Relaxed structures from a DFT study of N on Si's site near the interface of pseudomorphic Si0.75Ge0.25 on Si(001)

They can include metastable forms and reference structures, such as a clean host or a free molecule. Learned potentials proposed many of the starting structures, and made any amorphous part.

A periodic cell (Ge60NSi419, net moment 1 μB), relaxed in HSE06:
480
Lattice="12.174 12.174 0 -12.174 12.174 0 0 0 32.9198" pbc="T T T"
Si -0.611 1.855 0.691
Ge -1.831 5.475 0.713
Si 1.829 6.684 0.707
Si -6.705 7.928 0.704
Si 5.468 7.927 0.703
Ge -3.055 9.136 0.712
Ge 9.119 9.135 0.711
Ge 0.629 10.308 0.689
Si -7.904 11.567 0.714
Si 4.269 11.565 0.713
Si -4.26 12.774 0.685
Si 7.913 12.772 0.684
Si -0.611 14.029 0.69
Si -9.137 15.207 0.711
Si 3.037 15.205 0.708
Si -5.495 16.463 0.687
Si 6.679 16.462 0.686
Ge -1.83 17.648 0.712
Si 1.83 18.858 0.705
Ge 0.63 22.482 0.688
Ge 0.013 0.027 2.088
Si -1.206 3.634 2.107
Si 2.404 4.852 2.062
Si -6.069 6.112 2.053
Si 6.106 6.112 2.053
Si -2.424 7.311 2.121
Si 1.231 8.479 2.11
Si -7.317 9.742 2.088
Si 4.856 9.74 2.086
Si -3.705 10.982 2.088
Si 8.469 10.98 2.087
Ge 0.012 12.201 2.089
Si -8.514 13.391 2.082
Si 3.658 13.391 2.079
Ge -4.864 14.62 2.083
Ge 7.309 14.619 2.081
Si -1.206 15.807 2.107
Si 2.404 17.024 2.059
Si -2.423 19.484 2.12
Si 1.231 20.653 2.108
Ge 4.248 5.501 3.442
Si -4.266 6.716 3.438
Ge 4.245 17.676 3.438
Si -4.264 18.887 3.439
Si -3.013 3.034 3.479
Si 0.599 4.282 3.465
Si -0.595 7.899 3.48
Si -9.136 9.141 3.467
Si 3.039 9.141 3.468
Si -5.506 10.361 3.466
Si 6.667 10.356 3.463
Ge -1.872 11.574 3.502
Ge 10.303 11.572 3.499
Si -10.31 12.789 3.47
Si 1.864 12.789 3.471
Si -6.705 13.975 3.466
Si 5.466 13.975 3.463
Si -3.011 15.206 3.482
Si 0.601 16.453 3.462
Si -0.594 20.071 3.478
Si 3.61 7.326 4.846
Si -4.883 8.523 4.792
Si 7.293 8.52 4.793
Si -1.203 9.714 4.834
Si -9.707 10.981 4.827
Si 2.468 10.98 4.828
Si -6.085 12.185 4.848
Si 6.086 12.182 4.841
Si 3.606 19.499 4.843
Si -1.202 21.886 4.831
Ge 1.208 2.441 4.874
Ge -3.645 4.886 4.857
Si -0.001 6.085 4.865
Si -2.457 13.424 4.904
Si 9.717 13.424 4.898
Ge 1.207 14.614 4.877
Ge -7.305 15.805 4.884
Ge 4.864 15.806 4.881
Ge -3.643 17.057 4.861
Si 0.002 18.256 4.86
Si 1.819 6.693 6.229
Ge -6.7 7.893 6.21
Ge 5.479 7.889 6.215
Ge -3.045 9.089 6.21
Ge 0.618 10.378 6.228
Si -7.915 11.627 6.207
Si 4.261 11.624 6.207
Si -4.29 12.829 6.241
Si 7.882 12.824 6.227
Si 1.818 18.864 6.23
Ge -3.041 21.258 6.208
Ge 0.618 22.551 6.228
Si -0.645 1.836 6.277
Si 3.028 3.058 6.293
Si -1.801 5.479 6.264
Si -0.644 14.009 6.283
Si 3.026 15.232 6.296
Si -5.467 16.433 6.277
Si 6.701 16.438 6.269
Si -1.792 17.645 6.261
Si -0.003 0.04 7.649
Si -1.221 3.663 7.645
Si 2.429 4.891 7.628
Si -2.469 7.261 7.637
Si 1.204 8.508 7.589
Ge -7.298 9.796 7.608
Ge 4.884 9.796 7.609
Ge -3.641 10.984 7.627
Ge 8.538 10.985 7.618
Si -8.518 13.41 7.629
Si 3.655 13.406 7.629
Si -4.869 14.629 7.646
Si 7.296 14.624 7.623
Si 2.421 17.063 7.634
Si -6.093 18.231 7.641
Si 6.071 18.237 7.634
Si -2.454 19.427 7.629
Si 1.203 20.68 7.588
Si -0.003 12.211 7.654
Si -1.219 15.834 7.653
Si 0.611 4.285 9.001
Si 4.259 5.45 9.002
Si -4.295 6.671 8.999
Ge -0.628 7.931 9.011
Ge 3.003 9.155 9.008
Si -5.473 10.366 9.018
Si 6.716 10.364 9.016
Si -1.802 11.588 9.036
Si 10.374 11.589 9.031
Si -10.343 12.818 8.996
Si 1.832 12.814 9
Si -6.702 14.039 8.999
Si 5.475 14.038 8.99
Si -3.046 15.23 9.027
Si 9.114 15.221 8.997
Si 0.607 16.453 9.015
Si 4.253 17.632 8.999
Si -4.269 18.83 8.993
Ge -0.623 20.101 9.014
Ge 2.997 21.329 9.01
Si 1.256 2.475 10.356
Si -3.701 4.859 10.359
Si 0.023 6.092 10.389
Ge 3.662 7.281 10.415
Ge -4.899 8.523 10.42
Ge 7.325 8.512 10.396
Si -1.233 9.775 10.426
Si -9.808 11 10.382
Si 2.373 10.997 10.386
Ge -6.068 12.208 10.398
Ge 6.122 12.212 10.392
Si -2.449 13.398 10.382
Si 9.723 13.405 10.364
Si 1.249 14.638 10.368
Si -7.31 15.829 10.402
Si 4.857 15.83 10.387
Si -3.676 17.048 10.398
Si 0.021 18.263 10.402
Ge 3.647 19.455 10.424
Si -1.221 21.952 10.421
Ge -0.591 1.83 11.727
Ge -1.864 5.531 11.734
Si 3.036 3.064 11.775
Si 1.808 6.69 11.795
Si 5.503 7.882 11.807
Si -3.055 9.178 11.795
Si 9.148 9.18 11.802
Si 0.601 10.354 11.78
Ge -7.972 11.587 11.784
Ge 4.222 11.587 11.775
Si -4.23 12.813 11.802
Si 7.959 12.82 11.802
Ge -0.589 13.984 11.758
Si 3.039 15.239 11.768
Si -5.486 16.443 11.774
Si 6.672 16.452 11.756
Ge -1.84 17.738 11.797
Si 1.801 18.857 11.808
Si 0.601 22.535 11.783
Si -6.731 7.908 11.857
Si -0.002 0.003 13.144
Si -2.487 7.354 13.148
Si 1.241 8.537 13.131
Si -4.864 14.632 13.144
Si 7.309 14.65 13.124
Si 1.231 20.711 13.134
Ge -1.222 3.684 13.172
Si 2.457 4.889 13.15
Ge 4.891 9.72 13.198
Si -3.673 10.981 13.172
Si 8.545 10.987 13.172
Si -0.004 12.143 13.175
Si -8.584 13.417 13.168
Si 3.602 13.424 13.156
Ge -1.225 15.845 13.195
Si 2.439 17.047 13.16
Si -6.062 18.255 13.176
Si 6.078 18.251 13.173
Si -2.432 19.59 13.228
Ge -7.389 9.747 13.277
Si -3.097 3.108 14.525
Si 0.649 4.294 14.51
Si 4.276 5.492 14.533
Si -4.281 6.719 14.534
Ge -0.624 7.962 14.513
Si -1.842 11.562 14.528
Si 10.374 11.594 14.527
Si -10.384 12.758 14.532
Si 1.817 12.754 14.526
Ge -6.717 14.003 14.539
Ge 5.47 14.017 14.53
Si 0.641 16.447 14.537
Si 4.248 17.668 14.54
Si -4.246 18.901 14.548
Si 3.026 9.113 14.56
Si -5.479 10.367 14.572
Si 6.752 10.37 14.563
Si -3.093 15.254 14.552
Ge -0.558 20.245 14.636
Si 2.88 21.333 14.678
Ge 1.22 2.455 15.896
Si -3.667 4.908 15.908
Ge 0.033 6.095 15.93
Si 3.704 7.315 15.913
Si -4.877 8.532 15.913
Si 7.426 8.57 15.921
Si -1.238 9.78 15.93
Si 2.429 10.947 15.906
Si -6.209 12.122 15.942
Si 6.087 12.162 15.926
Ge -2.509 13.386 15.922
Ge 9.704 13.436 15.888
Ge 1.209 14.594 15.929
Si -7.305 15.863 15.926
Si 4.86 15.864 15.93
Si -3.658 17.074 15.918
Ge 0.025 18.267 15.947
Si 3.632 19.48 15.926
Si -10.122 10.971 16.056
Si -0.951 22.198 16.067
N 0.448 22.996 16.939
Si -0.615 1.823 17.28
Si -1.838 5.461 17.286
Si 1.893 6.713 17.305
Si -6.706 7.919 17.272
Si 5.556 7.94 17.263
Si -3.052 9.125 17.281
Si 0.604 10.358 17.278
Si -8.098 11.513 17.285
Si 4.258 11.547 17.271
Si -4.371 12.744 17.307
Si 7.887 12.775 17.298
Si -0.648 13.993 17.318
Si -9.104 15.228 17.293
Si 3.073 15.201 17.307
Si -5.475 16.45 17.28
Si 6.694 16.452 17.279
Si -1.844 17.645 17.303
Si 1.879 18.824 17.332
Si -2.879 21.378 17.29
Si 0.061 24.159 18.307
Si -1.219 3.638 18.648
Si -6.09 6.095 18.643
Si 6.101 6.101 18.639
Si -2.433 7.296 18.639
Si 1.228 8.531 18.641
Si -7.336 9.732 18.64
Si 4.881 9.731 18.635
Si 8.519 10.95 18.648
Si -8.516 13.385 18.639
Si 3.666 13.367 18.646
Si -4.886 14.609 18.642
Si 7.299 14.615 18.638
Si -2.41 19.493 18.644
Si 2.451 4.869 18.654
Si -3.675 10.94 18.652
Si -0.008 12.168 18.655
Si -1.231 15.824 18.665
Si 2.454 17 18.683
Si 1.278 20.548 18.764
Si 10.444 11.498 19.871
Si -10.386 12.676 19.866
Si 0.612 4.246 19.993
Si 4.277 5.48 20.005
Si -4.258 6.688 20.002
Si -0.601 7.9 19.994
Si 3.054 9.128 20.001
Si -5.5 10.333 20.003
Si 6.698 10.335 20.005
Si -1.838 11.551 20.004
Si 1.83 12.773 20.004
Si -6.698 13.991 20.007
Si 5.487 13.988 20.008
Si -3.057 15.204 20.01
Si 9.135 15.198 19.998
Si 0.607 16.415 20.018
Si 4.278 17.636 20.022
Si -4.247 18.878 19.997
Si -0.601 20.042 20.036
Si 3.071 21.269 20.047
Si 1.195 2.355 21.276
Si -9.742 10.943 21.342
Si 9.804 13.335 21.28
Si -1.204 21.898 21.34
Si -3.648 4.853 21.358
Si 0.005 6.072 21.357
Si 3.655 7.3 21.363
Si -4.876 8.509 21.365
Si 7.307 8.514 21.367
Si -1.217 9.724 21.36
Si 2.445 10.95 21.364
Si -6.088 12.164 21.363
Si 6.102 12.162 21.361
Si -2.439 13.378 21.367
Si 1.22 14.591 21.372
Si -7.305 15.817 21.359
Si 4.881 15.809 21.374
Si -3.654 17.04 21.359
Si 0.005 18.224 21.394
Si 3.671 19.445 21.398
Si -0.601 1.802 22.693
Si -1.823 5.467 22.717
Si 1.828 6.683 22.717
Si -6.68 7.891 22.745
Si 5.481 7.905 22.724
Si -3.045 9.119 22.721
Si 0.612 10.336 22.718
Si -7.92 11.557 22.712
Si 4.272 11.559 22.722
Si 7.964 12.749 22.675
Si -4.262 12.768 22.727
Si -0.61 13.984 22.727
Si -9.154 15.171 22.669
Si 3.047 15.207 22.728
Si -5.479 16.426 22.721
Si 6.71 16.416 22.727
Si -1.831 17.627 22.737
Si 1.831 18.852 22.74
Si -3.031 21.298 22.712
Si 0.612 22.51 22.711
Si 2.425 4.832 24.049
Si -1.211 3.631 24.062
Si -2.433 7.291 24.08
Si 1.219 8.509 24.08
Si -7.306 9.73 24.078
Si 4.874 9.732 24.082
Si -3.65 10.944 24.086
Si 8.534 10.943 24.076
Si 0.002 12.159 24.085
Si -8.526 13.381 24.07
Si 3.66 13.381 24.084
Si -4.868 14.599 24.081
Si 7.339 14.576 24.054
Si -1.219 15.805 24.095
Si 2.439 17.027 24.095
Si -6.088 18.25 24.081
Si 6.102 18.238 24.097
Si -2.431 19.469 24.077
Si 1.218 20.688 24.082
Si 0.003 24.335 24.072
Si 0.609 4.246 25.43
Si 4.251 5.453 25.421
Si -0.608 7.903 25.441
Si 3.045 9.122 25.438
Si -5.481 10.338 25.441
Si 6.703 10.339 25.437
Si -1.825 11.555 25.448
Si 10.355 11.556 25.441
Si -10.348 12.775 25.436
Si 1.83 12.774 25.443
Si -6.7 13.991 25.434
Si 5.501 13.982 25.424
Si 9.143 15.199 25.433
Si 0.609 16.423 25.45
Si 4.269 17.637 25.448
Si -4.258 18.86 25.438
Si -0.608 20.078 25.443
Si 3.045 21.297 25.441
Si -4.249 6.68 25.451
Si -3.046 15.201 25.451
Si 1.219 2.427 26.799
Si -3.644 4.849 26.802
Si 0.001 6.073 26.796
Si 3.648 7.286 26.785
Si -4.867 8.511 26.801
Si 7.309 8.512 26.798
Si -1.216 9.728 26.805
Si 2.437 10.948 26.801
Si -9.738 10.952 26.799
Si -6.09 12.166 26.799
Si 6.092 12.163 26.799
Si -2.435 13.38 26.812
Si 9.746 13.381 26.805
Si 1.221 14.598 26.808
Si -7.306 15.815 26.796
Si 4.885 15.806 26.794
Si -3.653 17.033 26.802
Si 0 18.253 26.806
Si 3.655 19.469 26.799
Si -1.214 21.905 26.803
Si 5.476 7.898 28.148
Si -0.603 1.822 28.167
Si -1.823 5.463 28.163
Si 1.827 6.688 28.156
Si -6.694 7.903 28.159
Si -3.044 9.125 28.166
Si 0.612 10.341 28.162
Si -7.915 11.561 28.164
Si 4.263 11.559 28.162
Si -4.268 12.774 28.165
Si 7.914 12.775 28.162
Si -0.606 13.995 28.17
Si -9.129 15.212 28.161
Si 3.055 15.208 28.159
Si -5.483 16.426 28.161
Si 6.7 16.421 28.163
Si -1.828 17.642 28.164
Si 1.83 18.865 28.162
Si -3.043 21.3 28.164
Si 0.613 22.517 28.162
Si -1.214 3.645 29.534
Si 2.438 4.867 29.52
Si 6.078 6.078 29.519
Si -2.439 7.292 29.518
Si 1.222 8.516 29.521
Si -7.301 9.73 29.516
Si 4.872 9.725 29.511
Si -3.654 10.953 29.528
Si 8.522 10.953 29.526
Si -12.166 12.169 29.524
Si 0.006 12.168 29.525
Si -8.521 13.39 29.527
Si 3.656 13.386 29.527
Si -4.876 14.601 29.526
Si 7.303 14.597 29.528
Si -1.217 15.821 29.533
Si 2.443 17.038 29.518
Si 6.082 18.249 29.52
Si -2.44 19.469 29.52
Si 1.224 20.693 29.523
Si 0.618 4.261 30.888
Si 4.255 5.477 30.892
Si -4.271 6.692 30.878
Si -0.61 7.903 30.871
Si -9.119 9.122 30.884
Si 3.054 9.12 30.882
Si -5.484 10.346 30.885
Si 6.69 10.344 30.88
Si -1.823 11.57 30.882
Si 10.352 11.57 30.881
Si -10.345 12.781 30.89
Si 1.83 12.779 30.889
Si -6.701 13.999 30.898
Si 5.476 13.996 30.897
Si -3.05 15.21 30.887
Si 9.126 15.209 30.889
Si 0.62 16.434 30.884
Si 4.258 17.65 30.892
Si -4.273 18.867 30.876
Si -0.61 20.078 30.872
Si -3.679 4.863 32.233
Si 0.02 6.095 32.242
Si -4.9 8.512 32.237
Si 7.273 8.512 32.236
Si -1.221 9.732 32.215
Si -9.698 10.958 32.236
Si 2.476 10.957 32.235
Si -3.68 17.038 32.233
Si 0.021 18.268 32.239
Si -1.22 21.906 32.215
Si 1.221 2.435 32.253
Si 3.649 7.302 32.263
Si -6.088 12.169 32.255
Si 6.086 12.166 32.253
Si -2.432 13.39 32.256
Si 9.744 13.389 32.257
Si 1.221 14.608 32.25
Si -7.319 15.826 32.261
Si 4.857 15.824 32.259
Si 3.651 19.475 32.262

A periodic cell (Ge60NSi419, charge -1), relaxed in HSE06:
480
Lattice="12.174 12.174 0 -12.174 12.174 0 0 0 32.9198" pbc="T T T"
Si -0.61 1.855 0.691
Ge -1.831 5.475 0.713
Si 1.829 6.684 0.707
Si -6.706 7.927 0.704
Si 5.468 7.926 0.703
Ge -3.055 9.135 0.712
Ge 9.119 9.134 0.71
Ge 0.63 10.307 0.688
Si -7.904 11.566 0.714
Si 4.27 11.565 0.712
Si -4.26 12.774 0.684
Si 7.914 12.772 0.683
Si -0.611 14.029 0.689
Si -9.137 15.206 0.711
Si 3.037 15.205 0.707
Si -5.495 16.462 0.686
Si 6.679 16.462 0.686
Ge -1.83 17.648 0.71
Si 1.829 18.857 0.704
Ge 0.63 22.482 0.688
Ge 0.013 0.026 2.088
Si -1.206 3.634 2.107
Si 2.404 4.852 2.062
Si -6.069 6.111 2.053
Si 6.106 6.111 2.053
Si -2.424 7.311 2.121
Si 1.231 8.479 2.11
Si -7.317 9.742 2.088
Si 4.856 9.74 2.086
Si -3.705 10.982 2.088
Si 8.469 10.98 2.087
Ge 0.012 12.201 2.088
Si -8.514 13.391 2.082
Si 3.658 13.39 2.079
Ge -4.864 14.619 2.083
Ge 7.308 14.619 2.081
Si -1.206 15.807 2.106
Si 2.404 17.024 2.058
Si -2.423 19.483 2.119
Si 1.231 20.653 2.107
Ge 4.248 5.502 3.441
Si -4.267 6.717 3.438
Ge 4.244 17.676 3.438
Si -4.264 18.888 3.439
Si -3.013 3.035 3.48
Si 0.598 4.283 3.465
Si -0.595 7.899 3.48
Si -9.136 9.142 3.468
Si 3.039 9.142 3.468
Si -5.506 10.361 3.466
Si 6.667 10.357 3.463
Ge -1.872 11.575 3.502
Ge 10.303 11.573 3.5
Si -10.31 12.79 3.47
Si 1.864 12.79 3.471
Si -6.706 13.975 3.466
Si 5.466 13.976 3.463
Si -3.011 15.207 3.482
Si 0.6 16.454 3.462
Si -0.594 20.071 3.478
Si 3.61 7.327 4.845
Si -4.883 8.524 4.793
Si 7.294 8.521 4.792
Si -1.204 9.715 4.834
Si -9.708 10.982 4.828
Si 2.467 10.981 4.828
Si -6.085 12.186 4.849
Si 6.086 12.183 4.841
Si 3.606 19.5 4.844
Si -1.202 21.887 4.832
Ge 1.207 2.442 4.875
Ge -3.646 4.887 4.858
Si -0.002 6.087 4.865
Si -2.458 13.425 4.905
Si 9.716 13.426 4.899
Ge 1.206 14.615 4.877
Ge -7.305 15.806 4.884
Ge 4.863 15.807 4.881
Ge -3.643 17.058 4.861
Si 0.002 18.256 4.861
Si 1.819 6.695 6.229
Ge -6.701 7.895 6.211
Ge 5.48 7.892 6.215
Ge -3.046 9.091 6.211
Ge 0.617 10.38 6.229
Si -7.915 11.628 6.208
Si 4.261 11.626 6.207
Si -4.29 12.83 6.242
Si 7.882 12.825 6.228
Si 1.817 18.866 6.231
Ge -3.041 21.259 6.209
Ge 0.617 22.553 6.229
Si -0.646 1.838 6.278
Si 3.027 3.06 6.293
Si -1.802 5.481 6.264
Si -0.645 14.01 6.284
Si 3.024 15.235 6.296
Si -5.468 16.434 6.277
Si 6.699 16.44 6.27
Si -1.792 17.646 6.262
Si -1.223 3.666 7.645
Si 2.428 4.894 7.628
Si -2.471 7.263 7.639
Si 1.203 8.51 7.59
Ge -7.3 9.798 7.61
Ge 4.884 9.798 7.61
Ge -3.641 10.986 7.63
Ge 8.538 10.986 7.619
Si -8.519 13.412 7.63
Si 3.652 13.409 7.628
Si -4.87 14.63 7.648
Si 7.294 14.626 7.623
Si 2.42 17.065 7.635
Si -6.092 18.234 7.64
Si 6.069 18.238 7.635
Si -2.454 19.429 7.631
Si 1.203 20.682 7.59
Si -0.004 0.042 7.651
Si -0.004 12.213 7.656
Si -1.22 15.836 7.654
Si 0.61 4.289 9.001
Si 4.26 5.455 9
Si -4.297 6.674 9.001
Ge -0.629 7.935 9.012
Ge 3.002 9.159 9.009
Si -5.475 10.368 9.02
Si 6.715 10.366 9.018
Si -1.803 11.592 9.04
Si 10.373 11.591 9.032
Si -10.344 12.821 8.998
Si 1.83 12.817 9.002
Si -6.703 14.041 9.001
Si 5.471 14.043 8.989
Si -3.047 15.232 9.03
Si 9.112 15.226 8.998
Si 0.606 16.455 9.018
Si 4.25 17.635 9.001
Si -4.269 18.831 8.994
Ge -0.623 20.103 9.018
Ge 2.996 21.332 9.014
Si 1.254 2.481 10.355
Si -3.705 4.862 10.362
Si 0.021 6.095 10.39
Ge 3.662 7.285 10.416
Ge -4.903 8.525 10.424
Ge 7.326 8.514 10.398
Si -1.235 9.778 10.429
Si -9.81 11.003 10.385
Si 2.372 11 10.388
Ge -6.071 12.209 10.402
Ge 6.116 12.217 10.388
Si -2.449 13.402 10.387
Si 9.721 13.41 10.363
Si 1.247 14.64 10.371
Si -7.308 15.835 10.4
Si 4.854 15.834 10.389
Si -3.674 17.051 10.402
Si 0.021 18.265 10.406
Ge 3.644 19.457 10.428
Si -1.222 21.956 10.424
Ge -0.592 1.834 11.726
Ge -1.866 5.534 11.736
Si 3.038 3.073 11.77
Si 1.807 6.694 11.795
Si 5.504 7.884 11.809
Si -3.058 9.181 11.797
Si 9.148 9.181 11.806
Si 0.599 10.358 11.783
Ge -7.974 11.588 11.79
Ge 4.221 11.589 11.778
Si -4.232 12.816 11.805
Si 7.951 12.828 11.796
Ge -0.59 13.991 11.764
Si 3.036 15.243 11.772
Si -5.486 16.445 11.777
Si 6.667 16.458 11.76
Ge -1.84 17.741 11.803
Si 1.799 18.86 11.816
Si 0.6 22.539 11.787
Si -6.735 7.913 11.863
Si -0.005 0.01 13.144
Si 2.456 4.894 13.15
Si 1.239 8.54 13.133
Si -4.864 14.635 13.149
Si 7.305 14.655 13.124
Si 1.229 20.715 13.142
Ge -1.224 3.687 13.174
Si -2.491 7.356 13.151
Ge 4.892 9.722 13.202
Si -3.677 10.983 13.176
Si 8.535 10.997 13.162
Si -0.006 12.146 13.179
Si -8.584 13.429 13.162
Si 3.601 13.427 13.159
Ge -1.22 15.852 13.205
Si 2.438 17.049 13.168
Si -6.059 18.258 13.179
Si 6.069 18.254 13.181
Si -2.424 19.595 13.238
Ge -7.4 9.747 13.289
Si -3.102 3.113 14.526
Si 0.649 4.298 14.511
Si 4.276 5.494 14.535
Si -4.287 6.725 14.537
Ge -0.627 7.966 14.515
Si -1.845 11.565 14.53
Si 10.36 11.603 14.512
Si -10.379 12.769 14.523
Si 1.816 12.757 14.53
Ge -6.719 14.002 14.542
Ge 5.468 14.02 14.534
Si 3.025 9.114 14.562
Si -5.485 10.369 14.576
Si 6.754 10.371 14.565
Si -3.093 15.258 14.556
Si 0.642 16.461 14.553
Si 4.239 17.678 14.555
Si -4.243 18.904 14.552
Ge -0.555 20.249 14.653
Si 2.871 21.334 14.696
Ge 1.217 2.459 15.894
Si -3.672 4.913 15.909
Ge 0.031 6.1 15.93
Si 3.706 7.317 15.916
Si -4.887 8.534 15.919
Si 7.437 8.574 15.927
Si -1.242 9.783 15.933
Si 2.43 10.949 15.908
Si 6.088 12.164 15.927
Ge -2.511 13.388 15.927
Ge 9.704 13.442 15.884
Ge 1.211 14.598 15.934
Si -7.304 15.865 15.928
Si 4.855 15.866 15.934
Si -3.652 17.078 15.925
Si -10.137 10.988 16.046
Si -6.221 12.119 15.95
Ge 0.056 18.282 15.978
Si 3.602 19.475 15.954
Si -0.959 22.225 16.049
N 0.391 23.155 16.821
Si -0.62 1.839 17.28
Si -1.843 5.471 17.285
Si 1.893 6.713 17.306
Si -6.72 7.925 17.276
Si 5.563 7.939 17.263
Si -3.058 9.13 17.282
Si 0.603 10.36 17.279
Si -8.114 11.5 17.289
Si 4.26 11.545 17.273
Si -4.376 12.744 17.308
Si 7.89 12.776 17.298
Si -0.649 13.997 17.322
Si -9.105 15.227 17.292
Si 3.072 15.205 17.317
Si -5.473 16.451 17.281
Si 6.691 16.456 17.282
Si -1.835 17.658 17.305
Si -2.861 21.378 17.293
Si 1.863 18.883 17.417
Si 0.055 24.175 18.288
Si -1.223 3.651 18.644
Si -6.099 6.099 18.644
Si -2.437 7.302 18.64
Si 1.228 8.532 18.641
Si 4.885 9.728 18.636
Si 8.526 10.95 18.646
Si -8.521 13.38 18.637
Si 3.667 13.366 18.646
Si -4.887 14.609 18.644
Si 7.299 14.616 18.637
Si -6.062 18.276 18.642
Si 1.211 20.777 18.603
Si 2.453 4.869 18.654
Si -7.368 9.719 18.662
Si -3.685 10.94 18.656
Si -0.009 12.17 18.657
Si -1.227 15.831 18.667
Si 2.451 17.011 18.677
Si -2.374 19.504 18.663
Si 10.457 11.489 19.864
Si -10.391 12.658 19.859
Si 0.613 4.243 19.992
Si 4.282 5.479 20.003
Si -4.263 6.687 20.001
Si -0.601 7.899 19.994
Si 3.056 9.126 20.001
Si -5.514 10.326 19.999
Si 6.705 10.333 20.003
Si -1.842 11.55 20.004
Si 1.83 12.772 20.005
Si -6.702 13.986 20.005
Si 5.488 13.986 20.008
Si -3.054 15.205 20.009
Si 9.137 15.196 19.997
Si 0.613 16.417 20.023
Si 4.272 17.634 20.027
Si -4.228 18.881 19.992
Si -0.511 20.042 19.997
Si 3.007 21.214 20.014
Si 1.197 2.343 21.268
Si -9.734 10.911 21.319
Si 9.81 13.326 21.272
Si -1.189 21.869 21.316
Si -3.649 4.852 21.357
Si 0.007 6.069 21.356
Si 3.658 7.298 21.362
Si -4.88 8.507 21.366
Si 7.315 8.511 21.365
Si -1.218 9.723 21.359
Si 2.446 10.948 21.363
Si -6.091 12.158 21.363
Si 6.106 12.159 21.359
Si -2.44 13.378 21.367
Si 1.219 14.59 21.372
Si -7.305 15.814 21.358
Si 4.882 15.807 21.373
Si -3.65 17.04 21.36
Si 0.002 18.233 21.387
Si 3.671 19.451 21.395
Si -0.599 1.797 22.688
Si -1.822 5.464 22.715
Si 1.83 6.68 22.716
Si -6.682 7.882 22.745
Si 5.486 7.903 22.721
Si -3.046 9.117 22.719
Si 0.613 10.333 22.717
Si -7.929 11.546 22.702
Si 4.275 11.557 22.721
Si 7.97 12.745 22.672
Si -4.264 12.766 22.724
Si -0.609 13.981 22.728
Si -9.155 15.165 22.664
Si 3.048 15.205 22.727
Si -5.477 16.424 22.718
Si 6.711 16.413 22.728
Si -1.823 17.622 22.734
Si 1.833 18.844 22.735
Si -3.016 21.294 22.7
Si 0.614 22.506 22.696
Si 2.427 4.827 24.045
Si -1.209 3.627 24.058
Si -2.432 7.289 24.079
Si 1.22 8.507 24.078
Si -7.305 9.725 24.073
Si 4.877 9.729 24.08
Si -3.651 10.943 24.084
Si 8.541 10.936 24.068
Si 0.002 12.156 24.084
Si -8.526 13.372 24.063
Si 3.661 13.379 24.082
Si -4.868 14.596 24.079
Si 7.342 14.571 24.052
Si -1.221 15.802 24.095
Si 2.44 17.026 24.095
Si -6.086 18.247 24.079
Si 6.106 18.236 24.099
Si -2.428 19.464 24.072
Si 1.219 20.685 24.073
Si 0.006 24.327 24.064
Si 0.61 4.243 25.427
Si 4.252 5.45 25.418
Si -0.607 7.9 25.44
Si 3.047 9.12 25.436
Si -5.482 10.335 25.439
Si 6.708 10.337 25.432
Si -1.825 11.552 25.447
Si 10.358 11.553 25.436
Si -10.349 12.771 25.431
Si 1.831 12.772 25.442
Si -6.701 13.986 25.429
Si 5.504 13.98 25.422
Si 9.145 15.196 25.432
Si 0.61 16.419 25.449
Si 4.27 17.634 25.447
Si -4.255 18.858 25.435
Si -0.605 20.076 25.437
Si 3.044 21.294 25.436
Si -4.247 6.676 25.452
Si -3.046 15.196 25.45
Si 1.22 2.423 26.796
Si -3.64 4.845 26.802
Si 0.002 6.07 26.795
Si 3.65 7.283 26.783
Si -4.866 8.509 26.8
Si 7.31 8.509 26.795
Si -1.215 9.726 26.804
Si -9.737 10.948 26.795
Si 2.439 10.946 26.8
Si -6.09 12.164 26.797
Si 6.095 12.159 26.796
Si -2.435 13.376 26.813
Si 9.748 13.377 26.802
Si 1.222 14.596 26.807
Si -7.305 15.811 26.792
Si 4.887 15.804 26.793
Si -3.653 17.03 26.8
Si 0.001 18.251 26.802
Si 3.655 19.468 26.796
Si -1.213 21.901 26.799
Si 5.478 7.896 28.145
Si -0.602 1.819 28.165
Si -1.82 5.46 28.163
Si 1.828 6.686 28.155
Si -6.694 7.901 28.156
Si -3.044 9.123 28.165
Si 0.613 10.34 28.161
Si -7.915 11.559 28.162
Si 4.265 11.557 28.16
Si -4.268 12.771 28.165
Si 7.916 12.773 28.16
Si -0.605 13.992 28.169
Si -9.128 15.21 28.158
Si 3.057 15.205 28.158
Si -5.483 16.423 28.158
Si 6.702 16.419 28.163
Si -1.827 17.64 28.162
Si 1.83 18.863 28.16
Si -3.041 21.298 28.161
Si 0.614 22.514 28.159
Si -1.212 3.642 29.534
Si 2.438 4.864 29.519
Si -2.438 7.29 29.517
Si 1.223 8.514 29.519
Si -7.3 9.728 29.514
Si 4.873 9.723 29.509
Si -3.654 10.95 29.528
Si 8.524 10.951 29.524
Si -12.165 12.167 29.521
Si 0.007 12.166 29.524
Si -8.521 13.388 29.525
Si 3.657 13.384 29.526
Si -4.876 14.599 29.525
Si 7.304 14.595 29.527
Si -1.216 15.82 29.531
Si 2.444 17.037 29.516
Si -6.095 18.25 29.517
Si 6.083 18.248 29.518
Si -2.439 19.467 29.518
Si 1.224 20.691 29.521
Si 0.62 4.259 30.888
Si 4.256 5.476 30.891
Si -4.27 6.69 30.877
Si -0.609 7.902 30.87
Si -9.119 9.121 30.883
Si 3.055 9.119 30.88
Si -5.484 10.344 30.884
Si 6.69 10.342 30.878
Si -1.823 11.568 30.881
Si 10.353 11.569 30.88
Si -10.344 12.779 30.889
Si 1.83 12.778 30.888
Si -6.701 13.998 30.896
Si 5.477 13.995 30.896
Si -3.05 15.209 30.886
Si 9.127 15.207 30.888
Si 0.62 16.433 30.883
Si 4.259 17.649 30.891
Si -4.272 18.865 30.875
Si -0.609 20.077 30.87
Si -3.679 4.862 32.233
Si 0.021 6.094 32.241
Si -4.9 8.51 32.237
Si 7.274 8.511 32.235
Si -1.221 9.73 32.215
Si -9.697 10.957 32.236
Si 2.476 10.955 32.234
Si 1.221 14.607 32.249
Si -3.68 17.037 32.231
Si 0.022 18.267 32.238
Si -1.22 21.905 32.214
Si 1.222 2.434 32.252
Si 3.65 7.3 32.261
Si -6.088 12.168 32.254
Si 6.087 12.165 32.252
Si -2.431 13.389 32.255
Si 9.744 13.388 32.256
Si -7.318 15.825 32.26
Si 4.857 15.823 32.258
Si 3.651 19.474 32.261
